First-principles data

r2SCAN with HSE06 band edges predicts that a substitutional N impurity at the S site in CdAg2SiSe2S2 (space group C2) has a number of singly occupied orbitals in the 0 charge state of 1 and a number of singly occupied orbitals in the -1 charge state of 0.00.
DFT-r2SCAN predicts that the (010) surface of enargite Cu3AsS4 (terminated by CuAsS2 over Cu2S2, from the bulk band edges) has a VBM depth below vacuum of 5.53 eV.